r²SCAN run on thulium rhodium boride (TmRh3B2) (P6/mmm) (remark: 4f moments left out) finished: net moment = 0.00 μB/atom